Computed values

* rhombohedral K₄Ce₃HfSe₈ [R3̄m]: r2SCAN+rVV10 DOS at the Fermi level (SOC included) 0.46 per eV per atom
* tetragonal BaIrSn₂Ge [I4mm]: r²SCAN DOS at the Fermi level (SOC included) 0.42 per eV per atom